Relaxed structures from a DFT study of a Si vacancy near the interface of Al2O3 on Si(001)

They can include metastable forms and reference structures, such as a clean host or a free molecule. Learned potentials proposed many of the starting structures, and made any amorphous part.

A periodic cell (Al54H4O93Si103), relaxed in r2SCAN:
254
Lattice="10.8885 0 0 0 10.8885 0 0.0498 0.3116 31.9149" pbc="T T T"
O 10.102 1.997 0.034
O 1.581 4.395 -0.001
O 4.198 7.358 0.136
Si 7.995 9.123 0.365
Si 0.389 5.449 0.457
Si 5.2 6.105 0.502
Si 10.776 0.661 0.676
Si 2.678 3.331 0.66
Si 3.282 8.595 0.694
Si 6.928 7.301 1.647
Si 1.524 7.21 1.746
Si 6.203 0.945 1.851
Si 1.583 1.654 1.938
Si 9.57 9.909 1.866
Si 4.168 4.52 1.961
Si 4.501 10.046 2.143
Si 9.967 4.55 2.184
Si 5.449 2.903 3.11
Si 8.201 5.788 3.079
Si 0.073 8.463 3.129
Si 8.073 0.223 3.222
Si 2.854 0.28 3.348
Si 2.724 5.799 3.268
Si 5.614 8.39 3.332
Si 0.107 2.866 3.35
Si 6.873 4.298 4.444
Si 9.624 7.087 4.537
Si 9.478 1.576 4.596
Si 1.429 4.383 4.645
Si 4.147 7.077 4.617
Si 1.413 9.774 4.573
Si 4.156 1.673 4.675
Si 6.914 9.732 4.718
Si 0.013 0.22 5.919
Si 8.204 3.009 5.933
Si 5.507 5.64 5.88
Si 5.515 0.255 5.995
Si 2.766 2.99 6.011
Si 0.04 5.717 5.962
Si 2.784 8.436 5.96
Si 8.271 8.367 6.01
Si 1.373 1.585 7.305
Si 6.878 1.621 7.334
Si 4.161 4.338 7.318
Si 9.572 4.336 7.316
Si 6.857 6.987 7.299
Si 1.436 7.06 7.324
Si 4.131 9.776 7.336
Si 9.621 9.752 7.342
Si 2.742 0.223 8.678
Si 8.245 0.23 8.68
Si 0.028 2.944 8.678
Si 5.492 2.966 8.681
Si 2.797 5.681 8.677
Si 8.213 5.665 8.693
Si 0.08 8.405 8.697
Si 5.498 8.376 8.662
Si 4.122 1.584 10.007
Si 1.418 4.301 10.013
Si 9.582 7.052 10.028
Si 6.878 9.735 10.019
Si 9.582 1.576 10.084
Si 6.863 4.299 10.057
Si 4.155 7.019 10.062
Si 1.412 9.748 10.085
Si 5.518 0.237 11.34
Si 2.753 2.911 11.372
Si 8.179 2.916 11.433
Si 0.051 5.675 11.352
Si 5.545 5.672 11.431
Si 2.774 8.36 11.415
Si 8.223 8.382 11.421
Si 0.039 0.2 11.465
Si 4.173 4.23 12.684
Si 9.551 4.345 12.697
Si 4.195 9.745 12.669
Si 6.829 1.534 12.822
Si 1.417 1.571 12.798
Si 1.391 6.985 12.769
Si 6.918 7.017 12.841
Si 9.534 9.731 12.842
Si 10.848 2.985 14.045
Si 2.825 5.563 13.998
Si 2.86 0.15 14.059
Si 5.537 8.464 14.092
Si 5.45 2.905 14.163
Si 8.277 5.612 14.221
Si 10.886 8.316 14.161
Si 8.15 0.189 14.258
Si 4.157 7.01 15.25
Si 1.453 4.22 15.355
Si 1.45 9.705 15.367
Si 9.501 1.693 15.504
Si 6.834 4.227 15.538
Si 4.106 1.511 15.564
Si 9.609 6.97 15.678
Si 6.78 9.712 15.706
Si 0.455 0.631 16.4
Si 2.152 2.306 16.568
Si 5.691 5.938 16.642
Si 2.678 8.158 16.62
Si 0.523 5.818 16.755
Si 7.957 2.74 17.042
Si 7.987 8.125 17.02
Si 5.597 0.444 17.084
O 1.574 7.035 17.146
O 6.854 6.943 17.27
O 6.973 1.39 17.5
H 0.138 0.348 17.831
H 4.896 5.401 17.764
O 3.604 8.713 17.809
O 2.151 2.353 18.232
O 0.441 5.036 18.192
O 8.539 8.758 18.392
O 8.3 3.34 18.476
O 5.198 0.362 18.715
Al 1.608 0.824 19.285
Al 1.036 3.6 19.262
O 1.473 10.003 19.272
Al 7.032 0.863 19.401
Al 3.74 8.229 19.461
O 8.79 0.587 19.608
O 2.476 4.638 19.619
O 5.438 7.575 19.62
O 0.352 2.012 19.744
O 5.399 4.669 19.814
Al 1.15 6.025 19.752
O 7.912 5.584 19.859
Al 8.653 9.616 19.944
O 2.246 7.443 19.988
Al 6.25 6.112 20.066
O 10.681 7.189 20.088
Al 7.634 3.742 20.153
O 6.578 2.264 20.307
O 6.905 10.139 20.292
Al 0.855 8.752 20.358
Al 4.455 11.065 20.41
O 2.908 1.017 20.484
Al 3.896 4.391 20.579
O 0.23 4.663 20.552
Al 9.826 1.551 20.671
Al 9.109 6.612 20.698
O 4.29 9.371 20.694
O 10.175 9.614 20.827
Al 6.033 8.695 20.967
O 8.069 8.086 21.082
O 9.062 3.093 21.163
O 4.147 2.993 21.613
O 6.116 6.551 21.816
O 5.234 0.682 21.929
Al 2.834 1.866 22.042
O 3.409 5.451 22.015
O 10.545 0.892 22.136
Al 5.853 2.446 22.07
O 6.925 4.006 22.058
Al 10.406 4.445 22.127
O 1.382 9.127 22.116
O 9.057 5.672 22.227
O 1.54 3.094 22.339
Al 10.659 9.963 22.552
O 6.233 9.089 22.737
Al 4.66 6.402 22.779
O 7.369 1.62 22.904
Al 8.189 8.392 22.903
Al 8.329 3.068 22.978
Al 2.168 4.615 22.986
O 0.715 5.579 23.034
Al 6.681 10.882 22.955
Al 7.214 5.521 23.114
O 9.98 8.222 23.171
O 2.135 0.875 23.291
O 3.981 7.896 23.275
O 8.372 10.155 23.301
Al 0.469 1.884 23.447
O 10.08 3.197 23.421
Al 2.411 8.678 23.434
O 5.237 2.638 23.961
O 5.476 5.485 24.01
Al 10.889 6.932 23.964
O 7.651 7.095 23.988
O 7.942 4.287 24.311
Al 4.954 9.117 24.293
O 10.873 10.581 24.297
O 2.957 4.072 24.446
O 5.714 10.755 24.512
O 1.453 7.754 24.615
Al 4.727 4.116 24.721
O 3.171 9.726 24.677
Al 9.204 10.404 24.871
Al 1.98 0.321 25.032
Al 4.948 1.318 25.068
O 0.95 2.016 25.244
O 10.244 6.096 25.37
Al 8.873 4.982 25.595
O 5.692 8.192 25.648
O 3.321 1.464 25.66
Al 7.389 7.597 25.682
O 8.509 9.019 25.787
Al 2.266 3.05 25.852
O 8.667 0.736 25.997
Al 1.929 8.319 26.27
O 5.78 1.874 26.532
O 4.481 4.227 26.501
O 7.728 6.003 26.473
O 1.39 10.094 26.478
O 1.835 4.82 26.604
O 9.905 4.147 26.783
O 3.423 7.316 26.765
Al 0.259 5.63 26.941
Al 7.351 1.27 26.964
Al 3.401 5.585 27.101
O 0.735 7.407 27.269
Al 5.135 7.967 27.395
Al 8.198 9.544 27.487
Al 4.7 2.748 27.689
O 2.671 2.786 27.72
O 7.195 8.123 27.75
Al 0.365 10.739 27.787
O 7.927 2.587 27.924
Al 9.654 2.821 27.873
O 7.032 10.792 28.035
O 9.898 9.586 28.075
O 5.591 6.374 28.224
Al 7.55 6.406 28.222
O 10.618 1.425 28.307
O 4.619 9.323 28.276
Al 10.613 7.982 28.626
O 4.344 1.242 28.729
O 0.453 5.109 28.731
O 9.348 6.765 28.662
Al 2.615 1.449 28.944
Al 1.874 4.1 28.851
O 3.318 5.137 28.875
Al 5.401 10.668 28.942
O 5.605 3.606 28.993
O 1.746 10.829 28.954
O 7.842 5.019 29.392
Al 5.024 5.232 29.435
Al 7.347 3.286 29.475
O 9.705 3.378 29.59
Al 9.722 5.241 29.658
O 1.596 2.635 29.905
O 0.595 8.46 30
Al 10.774 2.086 30.259
Al 1.35 9.905 30.432
O 5.757 10.767 30.642
O 7.362 1.992 30.675
O 5.472 5.612 31.044
O 0.318 0.361 31.058
H 8.658 8.76 31.092
O 10.239 5.868 31.21
Si 6.826 0.704 31.512
H 3.518 3.015 31.478
O 2.713 9.812 31.451

A periodic cell (Al54H4O93Si103), relaxed in r2SCAN:
254
Lattice="10.8885 0 0 0 10.8885 0 0.0498 0.3116 31.9149" pbc="T T T"
O 4.118 7.257 0.044
O 9.834 1.723 0.436
Si 6.051 10.511 0.396
Si 0.266 5.366 0.483
Si 5.142 6.037 0.46
Si 2.628 3.322 0.577
Si 3.109 8.388 0.68
Si 7.855 8.96 0.722
Si 6.704 1.894 0.906
Si 10.732 0.392 0.968
Si 6.934 7.041 1.71
Si 1.4 7.107 1.739
Si 8.845 2.281 1.761
Si 1.634 1.64 1.923
Si 4.089 4.531 1.917
Si 4.438 9.771 1.969
Si 9.849 4.347 2.114
Si 9.257 9.862 2.37
Si 5.599 3.011 2.88
Si 3.021 0.265 3.207
Si 8.343 5.763 3.172
Si 0.076 8.426 3.208
Si 2.801 5.893 3.272
Si 5.746 8.367 3.279
Si 0.436 3.087 3.403
Si 9.698 1.696 4.254
Si 7.327 9.749 4.34
Si 6.939 4.323 4.397
Si 4.41 1.653 4.461
Si 1.558 9.775 4.487
Si 9.737 7.016 4.612
Si 4.278 7.115 4.601
Si 1.723 4.437 4.718
Si 0.111 0.26 5.733
Si 5.838 0.25 5.727
Si 8.347 2.981 5.753
Si 3.05 2.955 5.928
Si 5.616 5.654 5.856
Si 8.406 8.405 5.929
Si 2.911 8.464 5.918
Si 0.215 5.683 5.982
Si 1.523 1.595 7.155
Si 7.059 1.616 7.205
Si 9.696 4.29 7.233
Si 6.982 7.027 7.228
Si 4.362 9.818 7.166
Si 9.759 9.801 7.237
Si 4.329 4.327 7.303
Si 1.572 7.085 7.299
Si 2.915 0.238 8.535
Si 8.388 0.247 8.605
Si 0.176 2.928 8.589
Si 5.678 2.954 8.614
Si 2.929 5.681 8.631
Si 8.346 5.669 8.6
Si 0.202 8.446 8.629
Si 5.627 8.404 8.589
Si 4.252 1.598 9.925
Si 9.718 1.588 10.019
Si 1.532 4.308 9.952
Si 7.008 4.311 9.999
Si 4.281 7.04 10.001
Si 9.702 7.069 9.953
Si 1.568 9.777 9.991
Si 7.005 9.758 9.953
Si 5.63 0.247 11.281
Si 2.873 2.921 11.312
Si 0.161 5.687 11.293
Si 0.174 0.212 11.395
Si 8.316 2.933 11.384
Si 5.663 5.68 11.373
Si 2.889 8.377 11.357
Si 8.332 8.388 11.361
Si 4.277 4.251 12.643
Si 4.301 9.765 12.626
Si 9.662 4.368 12.662
Si 1.494 7.002 12.715
Si 1.521 1.592 12.75
Si 6.931 1.557 12.77
Si 7.018 7.032 12.795
Si 9.643 9.749 12.778
Si 2.958 0.174 14.02
Si 0.051 2.996 14.017
Si 2.915 5.577 13.967
Si 5.548 2.92 14.136
Si 0.088 8.33 14.107
Si 5.626 8.471 14.058
Si 8.239 0.202 14.213
Si 8.37 5.626 14.187
Si 4.245 7.023 15.234
Si 1.526 4.244 15.336
Si 1.54 9.72 15.312
Si 4.165 1.548 15.55
Si 9.571 1.705 15.486
Si 6.933 4.238 15.523
Si 9.678 7.01 15.637
Si 6.845 9.742 15.678
Si 0.539 0.639 16.354
Si 2.201 2.338 16.574
Si 5.776 5.943 16.627
Si 2.743 8.172 16.592
Si 0.572 5.848 16.721
Si 8.042 8.154 16.997
Si 5.625 0.47 17.082
Si 8.016 2.735 17.063
O 1.637 7.049 17.102
O 6.917 6.97 17.254
O 6.998 1.406 17.517
H 0.22 0.332 17.783
H 5.005 5.381 17.756
O 3.602 8.733 17.827
O 2.12 2.386 18.24
O 0.434 5.09 18.169
O 8.56 8.776 18.386
O 8.356 3.319 18.512
O 5.188 0.4 18.722
Al 1.549 0.853 19.277
Al 0.933 3.638 19.263
O 1.402 10.031 19.323
Al 6.996 0.86 19.43
Al 3.689 8.226 19.475
O 8.751 0.572 19.637
O 0.282 2.034 19.719
O 2.352 4.652 19.716
O 5.382 7.551 19.674
Al 1.066 6.05 19.782
O 5.253 4.688 19.852
O 7.845 5.539 19.921
O 2.182 7.467 20.012
Al 8.609 9.584 19.957
Al 6.178 6.074 20.14
O 10.621 7.217 20.14
Al 7.672 3.71 20.188
O 6.56 2.282 20.325
O 6.876 10.115 20.301
Al 4.371 0.217 20.417
Al 0.794 8.774 20.404
O 2.815 1.045 20.529
O 0.032 4.714 20.512
Al 9.802 1.521 20.687
Al 3.785 4.401 20.653
O 4.234 9.403 20.677
Al 9.09 6.528 20.765
O 10.099 9.598 20.876
Al 5.965 8.712 20.968
O 8.02 8.034 21.117
O 9.051 3.051 21.246
O 4.044 2.991 21.691
O 5.21 0.69 21.91
O 6.056 6.512 21.883
O 10.549 0.864 22.123
Al 2.629 1.941 22.065
Al 5.785 2.46 22.092
O 6.877 3.989 22.097
O 3.34 5.48 22.083
O 1.391 3.223 22.244
Al 10.435 4.314 22.169
O 1.298 9.166 22.19
O 9.027 5.599 22.31
Al 10.542 9.957 22.59
O 6.127 9.087 22.749
Al 4.598 6.419 22.842
Al 8.109 8.368 22.923
Al 6.595 10.884 22.946
O 7.304 1.614 22.96
Al 8.27 3.058 23.034
Al 2.092 4.638 23.024
O 0.637 5.582 23.089
Al 7.154 5.497 23.154
O 3.886 7.907 23.334
O 9.9 8.236 23.254
O 8.259 10.142 23.314
O 2.038 0.995 23.422
O 10.015 3.088 23.546
Al 2.321 8.694 23.5
Al 0.253 1.656 23.682
O 5.202 2.663 24.017
Al 10.777 6.901 24.027
O 7.565 7.083 24.02
O 5.387 5.49 24.084
Al 4.883 9.142 24.306
O 10.624 10.761 24.325
O 7.859 4.26 24.367
O 2.851 4.013 24.458
O 5.66 10.775 24.538
O 1.333 7.791 24.677
O 3.118 9.786 24.693
Al 4.612 4.118 24.754
Al 8.999 10.428 24.919
Al 4.999 1.366 25.146
Al 2.085 0.396 25.174
O 10.142 6.028 25.44
O 0.927 1.941 25.456
Al 8.749 4.943 25.676
Al 7.28 7.588 25.708
O 5.59 8.216 25.677
O 3.375 1.532 25.815
O 8.409 8.992 25.784
Al 2.187 3.104 25.947
O 8.497 0.603 26.249
Al 1.801 8.315 26.337
O 4.283 4.218 26.535
O 7.602 5.998 26.503
O 1.324 10.123 26.52
O 5.791 1.956 26.628
O 1.682 4.833 26.575
O 3.303 7.33 26.794
O 9.671 4.102 26.955
Al 0.121 5.601 27.023
Al 3.208 5.598 27.125
Al 7.259 1.29 27.253
O 0.632 7.386 27.33
Al 5.023 7.986 27.416
Al 8.093 9.611 27.461
Al 4.556 2.735 27.713
O 7.121 8.149 27.756
Al 0.248 10.794 27.811
O 2.547 2.82 27.871
O 9.803 9.611 28.062
Al 9.489 2.885 28.195
O 5.488 6.408 28.232
Al 7.462 6.437 28.24
O 6.895 10.754 28.194
O 7.788 2.489 28.4
O 4.502 9.305 28.356
O 10.457 1.433 28.498
Al 10.484 8.016 28.639
O 9.274 6.756 28.659
O 4.264 1.221 28.796
O 0.333 5.022 28.781
O 3.129 5.223 28.921
Al 2.543 1.435 29.044
O 5.389 3.677 29.002
O 1.599 10.859 29.035
Al 1.769 4.083 29.083
Al 5.296 10.62 29.081
O 7.789 5.047 29.398
Al 4.834 5.316 29.425
Al 7.018 3.482 29.725
Al 9.63 5.274 29.743
O 9.703 3.372 29.927
O 0.429 8.485 30.033
O 1.517 2.555 30.074
Al 10.717 1.97 30.379
Al 1.223 9.886 30.49
O 5.651 10.735 30.768
O 5.469 5.598 30.981
O 0.179 0.321 31.24
O 10.183 5.996 31.214
H 8.637 9.067 31.349
O 6.86 2.927 31.358
H 3.541 3.137 31.378
O 2.588 9.723 31.487
O 1.528 4.66 31.821

A periodic cell (Al54H4O93Si103, charge +1, net moment 1 μB), relaxed in r2SCAN:
254
Lattice="10.8885 0 0 0 10.8885 0 0.0498 0.3116 31.9149" pbc="T T T"
O 10.047 1.893 0.094
O 4.146 7.214 0.055
Si 6.052 10.444 0.348
Si 0.35 5.371 0.452
Si 5.162 6.002 0.496
Si 2.662 3.29 0.612
Si 3.139 8.367 0.635
Si 7.863 8.864 0.554
Si 10.777 0.556 0.671
Si 6.753 1.729 0.997
Si 1.449 7.088 1.747
Si 6.92 7.059 1.73
Si 9.552 9.843 1.843
Si 1.605 1.592 1.882
Si 4.122 4.486 1.948
Si 4.424 9.757 1.963
Si 9.977 4.402 2.142
Si 5.618 2.95 2.888
Si 8.182 0.466 2.999
Si 8.284 5.682 3.115
Si 0.089 8.44 3.105
Si 2.978 0.236 3.194
Si 2.752 5.799 3.271
Si 5.665 8.339 3.3
Si 0.224 2.833 3.353
Si 6.922 4.259 4.423
Si 4.318 1.649 4.47
Si 9.67 7.067 4.515
Si 1.508 9.763 4.484
Si 6.991 9.858 4.496
Si 9.587 1.551 4.567
Si 1.499 4.372 4.637
Si 4.202 7.061 4.61
Si 0.123 0.2 5.873
Si 5.592 0.257 5.893
Si 2.908 2.953 5.889
Si 8.272 2.971 5.892
Si 5.575 5.625 5.857
Si 0.092 5.703 5.944
Si 2.833 8.428 5.924
Si 8.303 8.443 5.878
Si 1.487 1.583 7.225
Si 6.922 7.035 7.213
Si 6.937 1.599 7.28
Si 4.23 4.31 7.269
Si 9.617 4.325 7.277
Si 1.487 7.053 7.29
Si 9.685 9.744 7.269
Si 4.199 9.788 7.261
Si 2.817 0.224 8.635
Si 8.309 0.216 8.631
Si 0.109 2.934 8.614
Si 5.559 2.949 8.645
Si 2.855 5.662 8.629
Si 8.263 5.69 8.634
Si 5.553 8.384 8.609
Si 0.123 8.396 8.659
Si 4.183 1.581 9.977
Si 9.645 1.575 10.022
Si 1.472 4.296 9.97
Si 6.915 4.312 10.003
Si 4.208 7.017 10.006
Si 9.629 7.049 9.994
Si 6.935 9.733 9.976
Si 1.464 9.752 10.031
Si 5.575 0.231 11.317
Si 0.1 5.666 11.322
Si 0.087 0.2 11.429
Si 2.804 2.91 11.35
Si 8.238 2.923 11.387
Si 5.586 5.67 11.402
Si 2.823 8.359 11.376
Si 8.268 8.379 11.398
Si 4.24 9.745 12.639
Si 4.217 4.232 12.666
Si 9.597 4.343 12.668
Si 1.436 6.986 12.73
Si 6.877 1.544 12.785
Si 1.456 1.573 12.768
Si 6.955 7.014 12.812
Si 9.574 9.742 12.809
Si 2.903 0.156 14.041
Si 10.879 2.978 14.04
Si 2.857 5.564 13.995
Si 0.038 8.317 14.133
Si 5.573 8.462 14.086
Si 8.182 0.194 14.245
Si 5.495 2.906 14.163
Si 8.315 5.607 14.205
Si 4.201 7.001 15.242
Si 1.482 4.215 15.345
Si 1.489 9.709 15.333
Si 9.525 1.687 15.5
Si 6.887 4.223 15.534
Si 4.128 1.521 15.559
Si 9.638 6.983 15.643
Si 6.8 9.731 15.695
Si 0.481 0.616 16.394
Si 2.165 2.306 16.592
Si 2.712 8.164 16.616
Si 0.545 5.828 16.746
Si 5.729 5.93 16.651
Si 8.013 8.135 17.016
Si 5.599 0.461 17.119
Si 7.985 2.727 17.08
O 1.599 7.043 17.097
O 6.884 6.954 17.247
O 6.974 1.399 17.519
H 0.147 0.303 17.811
H 4.958 5.373 17.78
O 3.61 8.714 17.82
O 2.149 2.361 18.248
O 0.442 5.061 18.179
O 8.557 8.765 18.381
O 8.345 3.326 18.507
O 5.179 0.384 18.743
Al 1.581 0.843 19.31
Al 0.962 3.629 19.289
O 1.443 10.022 19.289
Al 7.009 0.848 19.457
Al 3.729 8.218 19.478
O 8.766 0.57 19.628
O 5.423 7.556 19.644
O 0.303 2.025 19.711
O 2.395 4.645 19.696
O 5.296 4.689 19.84
Al 1.109 6.042 19.8
O 7.882 5.548 19.909
O 2.219 7.46 19.999
Al 8.632 9.579 19.962
Al 6.216 6.08 20.124
O 10.658 7.212 20.125
Al 7.682 3.718 20.206
O 6.577 2.281 20.327
O 6.894 10.102 20.297
Al 0.83 8.775 20.39
O 2.843 1.033 20.547
O 0.082 4.707 20.523
Al 4.392 11.083 20.453
Al 3.827 4.395 20.646
Al 9.818 1.52 20.684
O 4.265 9.379 20.696
Al 9.127 6.531 20.762
O 10.14 9.607 20.849
Al 6.005 8.683 20.984
O 8.066 8.042 21.11
O 9.077 3.053 21.23
O 4.088 2.987 21.683
O 5.247 0.684 21.923
O 6.096 6.548 21.857
O 10.585 0.868 22.106
Al 2.674 1.946 22.074
Al 5.822 2.46 22.103
O 6.914 4.002 22.081
O 3.389 5.48 22.066
O 1.45 3.235 22.247
Al 10.488 4.323 22.183
O 1.342 9.174 22.16
O 9.072 5.6 22.299
Al 10.581 9.965 22.575
Al 4.646 6.419 22.828
O 6.183 9.089 22.752
O 7.353 1.618 22.939
Al 8.161 8.376 22.924
Al 6.646 10.886 22.95
Al 8.315 3.064 23.024
Al 2.154 4.645 23.034
Al 7.206 5.507 23.149
O 0.696 5.589 23.077
O 9.953 8.243 23.226
O 3.945 7.909 23.308
O 8.314 10.151 23.296
O 2.065 0.977 23.395
O 10.061 3.089 23.529
Al 2.384 8.704 23.461
Al 0.29 1.649 23.677
O 5.271 2.668 24.01
Al 10.844 6.923 24.005
O 7.625 7.087 24.013
O 5.454 5.494 24.054
Al 4.94 9.142 24.299
O 10.658 10.773 24.306
O 7.911 4.27 24.353
O 2.934 4.032 24.467
O 5.729 10.775 24.542
O 1.407 7.796 24.637
O 3.186 9.786 24.657
Al 4.703 4.127 24.762
Al 9.038 10.45 24.911
Al 2.145 0.387 25.141
Al 5.064 1.367 25.144
O 0.98 1.948 25.429
O 10.208 6.049 25.408
O 3.428 1.52 25.749
Al 8.811 4.971 25.651
Al 7.339 7.598 25.705
O 5.646 8.206 25.659
O 8.457 9.011 25.77
Al 2.263 3.078 25.923
O 8.54 0.634 26.232
Al 1.877 8.326 26.297
O 4.429 4.251 26.544
O 7.663 6.007 26.5
O 1.376 10.123 26.453
O 5.847 1.963 26.627
O 1.776 4.825 26.6
O 3.374 7.33 26.77
O 9.752 4.129 26.905
Al 0.204 5.628 26.984
Al 3.323 5.605 27.115
Al 7.311 1.297 27.262
O 0.688 7.414 27.269
Al 5.089 7.987 27.403
Al 8.152 9.618 27.457
O 7.17 8.158 27.735
O 2.669 2.822 27.793
Al 4.679 2.776 27.752
Al 0.32 10.822 27.751
O 9.871 9.635 28.031
Al 9.544 2.884 28.1
Al 7.517 6.447 28.244
O 6.951 10.755 28.195
O 5.56 6.418 28.258
O 4.537 9.32 28.298
O 10.555 1.474 28.405
O 7.852 2.488 28.408
O 9.324 6.789 28.642
Al 10.554 8.034 28.589
O 4.34 1.247 28.792
O 0.431 5.125 28.752
Al 1.842 4.114 28.938
O 3.249 5.201 28.9
O 1.72 10.854 28.918
Al 2.608 1.462 28.985
Al 5.328 10.622 29.04
O 5.527 3.648 29.089
O 7.832 5.089 29.444
Al 4.944 5.292 29.447
Al 9.707 5.306 29.694
Al 7.191 3.467 29.831
O 9.762 3.46 29.77
O 1.601 2.631 29.971
O 0.527 8.47 29.976
Al 10.783 2.086 30.32
Al 1.332 9.887 30.377
O 5.617 10.666 30.742
O 0.354 0.351 31.044
O 5.517 5.544 31.04
H 8.337 8.78 31.093
O 10.228 5.967 31.221
H 3.563 3.029 31.449
O 2.661 9.678 31.422
O 7.143 2.866 31.532
O 1.609 4.667 31.858
